{"compound": "C_Ru defect 2.1 Å below the Ru(0001) surface", "system": "C relaxes off the site", "method": "rev-vdW-DF2", "remark": "this method missed its lab check on pure metals", "substitution energy of C for Ru (C referenced to gas-phase CH4 minus 2 H2, Ru to solid Ru) [eV]": 4.10, "energy of the impurity at this site relative to the same kind of site 4.2 Å deep (negative means more stable here) [eV]": -0.42}